Computed values

According to harmonic transition-state theory on r²SCAN+rVV10//rev-vdW-DF2, the reaction Ru(chd)(CO)3* → Ru(cyclo[CH2CHCHCHCHCH])(CO)3* + H* on Ru(0001) precovered with 3.8 NH per nm² (1.59 nm² cell, chd: 1,3-cyclohexadiene) (remark: the same calculation in rev-vdW-DF2 missed its lab check on clean surfaces' barriers; may be too fast, as any rise to the separated fragments isn't counted) has a log10 of the forward rate constant in s⁻¹ (200 °C) of 9.2, a log10 of the forward rate constant in s⁻¹ (300 °C) of 10.0, a log10 of the forward rate constant in s⁻¹ (400 °C) of 10.6 and a log10 of the reaction probability per collision from the gas (300 °C, if the layer doesn't block it) of 0.0. According to harmonic transition-state theory on rev-vdW-DF2, the reaction Rh(C2H4)2(Cp)* → Rh(cyclo[CCHCHCHCH])(C2H4)2* + H* on Rh(111) precovered with 5.7 NH per nm² (slab area 1.57 × 10⁻¹⁴ cm² per cell) (remark: this method missed its lab check on clean surfaces' barriers; may be too fast, as any rise to the separated fragments isn't counted) has a log10 of the forward rate constant in s⁻¹ (200 °C) of 5.7, a log10 of the forward rate constant in s⁻¹ (300 °C) of 7.0 and a log10 of the forward rate constant in s⁻¹ (400 °C) of 7.9. At the harmonic transition-state theory on RPBE//rev-vdW-DF2 level, the carbon-depositing step CH3C* → CH3* + C* on aluminum-terminated Al3Ta(110) shows a log10 of the forward rate constant in s⁻¹ (200 °C) of -7.7, a log10 of the forward rate constant in s⁻¹ (300 °C) of -4.1 and a log10 of the forward rate constant in s⁻¹ (400 °C) of -1.5. According to harmonic transition-state theory on optB88-vdW//rev-vdW-DF2, CH3C(O)2CHC(CH3)O(ads) → CH3C(CH)O(ads) + CH3C(O)O(ads) on Cu(111) (remark: the same calculation in rev-vdW-DF2 missed its lab check on barriers) has a log10 of the forward rate constant in s⁻¹ (200 °C) of 8.8, a log10 of the forward rate constant in s⁻¹ (300 °C) of 9.6, a log10 of the forward rate constant in s⁻¹ (400 °C) of 10.2 and a log10 of the backward rate constant in s⁻¹ (300 °C, per site at unit coverages) of 0.3. According to harmonic transition-state theory on RPBE//rev-vdW-DF2, the dissociation of adsorbed cyclo[CH(SiI2)CHCHCHCH] into adsorbed Cp and SiI2 on the Si-terminated TiSi(210) surface (lattice parameters b < c < a) (remark: close to its periodic image, so may depend on the cell's size; the saddle is mainly another motion than the bond's breaking; further bonds break past the saddle) has a log10 of the forward rate constant in s⁻¹ (200 °C) of 11.8, a log10 of the forward rate constant in s⁻¹ (300 °C) of 12.0 and a log10 of the forward rate constant in s⁻¹ (400 °C) of 12.2. According to harmonic transition-state theory on r²SCAN+rVV10//rev-vdW-DF2, the surface reaction CHNH_ads → CNH_ads + H_ads on single-crystal Mo(111) (remark: the same calculation in rev-vdW-DF2 missed its lab check on barriers) has a log10 of the forward rate constant in s⁻¹ (200 °C) of 10.7, a log10 of the forward rate constant in s⁻¹ (300 °C) of 11.1, a log10 of the forward rate constant in s⁻¹ (400 °C) of 11.4 and a log10 of the backward rate constant in s⁻¹ (300 °C, per site at unit coverages) of 6.1. According to harmonic transition-state theory on RPBE//rev-vdW-DF2, cyclo[C(CCH)CCHCHCH]_ads → cyclo[C(CC)CCHCHCH]_ads + H_ads at the Al/Co-terminated CoAl(110) surface has a log10 of the forward rate constant in s⁻¹ (200 °C) of 2.7, a log10 of the forward rate constant in s⁻¹ (300 °C) of 4.6, a log10 of the forward rate constant in s⁻¹ (400 °C) of 6.0 and a log10 of the backward rate constant in s⁻¹ (300 °C, per site at unit coverages) of 5.3. According to harmonic transition-state theory on r²SCAN+rVV10//rev-vdW-DF2, the surface reaction CH3O_ads → CH3_ads + O_ads on single-crystal Ir(211) (remark: the same calculation in rev-vdW-DF2 missed its lab check on barriers) has a log10 of the forward rate constant in s⁻¹ (200 °C) of -2.6, a log10 of the forward rate constant in s⁻¹ (300 °C) of 0.2, a log10 of the forward rate constant in s⁻¹ (400 °C) of 2.1 and a log10 of the backward rate constant in s⁻¹ (300 °C, per site at unit coverages) of -7.9. At the harmonic transition-state theory on optB88-vdW//rev-vdW-DF2 level, the surface reaction CHNH_ads → HCN_ads + H_ads on C54-type TiSi2(131) terminated by both Si and Ti atoms (axis convention a < b < c) (remark: the same calculation in rev-vdW-DF2 missed its lab check on barriers) shows a log10 of the forward rate constant in s⁻¹ (200 °C) of 3.5, a log10 of the forward rate constant in s⁻¹ (300 °C) of 5.2 and a log10 of the forward rate constant in s⁻¹ (400 °C) of 6.4. According to harmonic transition-state theory on rev-vdW-DF2, the elementary step SiH2SiH2_ad → 2 SiH2_ad on Si-terminated Mo3Si(110) (remark: this method missed its lab check on barriers; a lower path, on which other bonds change too, may exist) has a log10 of the forward rate constant in s⁻¹ (200 °C) of 4.9, a log10 of the forward rate constant in s⁻¹ (300 °C) of 6.2, a log10 of the forward rate constant in s⁻¹ (400 °C) of 7.1 and a log10 of the backward rate constant in s⁻¹ (300 °C, per site at unit coverages) of 5.3. At the harmonic transition-state theory on RPBE//rev-vdW-DF2 level, the reaction Pt(acac)* + H* → Pt* + Hacac* on Si-terminated PtSi(011) (axes b < a < c) (Hacac: acetylacetone (enol), acac: acetylacetonate) (remark: the barrier may be far too high, as the path may not begin at the reactant's lowest pose) shows a log10 of the forward rate constant in s⁻¹ (200 °C, per site at unit coverages) of -1.6, a log10 of the forward rate constant in s⁻¹ (300 °C, per site at unit coverages) of 1.3, a log10 of the forward rate constant in s⁻¹ (400 °C, per site at unit coverages) of 3.4 and a log10 of the backward rate constant in s⁻¹ (300 °C, per site at unit coverages) of 10.1. According to harmonic transition-state theory on r²SCAN+rVV10//rev-vdW-DF2, the reaction Zr(CH3)(Cp)* → Zr(Cp)* + CH3* on Si-terminated ZrSi2(021) (axes c < a < b) (remark: the same calculation in rev-vdW-DF2 missed its lab check on barriers) has a log10 of the forward rate constant in s⁻¹ (200 °C) of 11.1, a log10 of the forward rate constant in s⁻¹ (300 °C) of 11.4, a log10 of the forward rate constant in s⁻¹ (400 °C) of 11.7 and a log10 of the backward rate constant in s⁻¹ (300 °C, per site at unit coverages) of 0.5. At the harmonic transition-state theory on rev-vdW-DF2 level, the reaction MoO(NH)* → MoON* + H* on Mo/N-terminated β-Mo2N(001) (remark: this method missed its lab check on barriers) shows a log10 of the forward rate constant in s⁻¹ (200 °C) of -2.4, a log10 of the forward rate constant in s⁻¹ (300 °C) of 0.3, a log10 of the forward rate constant in s⁻¹ (400 °C) of 2.2 and a log10 of the backward rate constant in s⁻¹ (300 °C, per site at unit coverages) of 3.9. According to harmonic transition-state theory on RPBE//rev-vdW-DF2, the reaction Co(tmeda)* → Co* + tmeda* on Si-terminated CoSi2(111) (tmeda: tetramethylethylenediamine) has a log10 of the forward rate constant in s⁻¹ (200 °C) of 7.7, a log10 of the forward rate constant in s⁻¹ (300 °C) of 8.6, a log10 of the forward rate constant in s⁻¹ (400 °C) of 9.3 and a log10 of the backward rate constant in s⁻¹ (300 °C, per site at unit coverages) of 11.0. At the harmonic transition-state theory on optB88-vdW//rev-vdW-DF2 level, bond cleavage in SiBr3CH3* yielding SiBr3* and CH3* on a hexagonal MoSi2(10-11) surface terminated by Si atoms (remark: the same calculation in rev-vdW-DF2 missed its lab check on barriers) shows a log10 of the forward rate constant in s⁻¹ (200 °C) of -6.2, a log10 of the forward rate constant in s⁻¹ (300 °C) of -2.9, a log10 of the forward rate constant in s⁻¹ (400 °C) of -0.5 and a log10 of the reaction probability per collision from the gas (300 °C) of -14.3. According to harmonic transition-state theory on rev-vdW-DF2, the reaction CH2NH* → CH2N* + H* on Ni(111) (remark: this method missed its lab check on barriers) has a log10 of the forward rate constant in s⁻¹ (200 °C) of 7.0, a log10 of the forward rate constant in s⁻¹ (300 °C) of 8.1, a log10 of the forward rate constant in s⁻¹ (400 °C) of 8.9, a log10 of the backward rate constant in s⁻¹ (300 °C, per site at unit coverages) of 2.8 and a log10 of the reaction probability per collision from the gas (300 °C) of 0.0.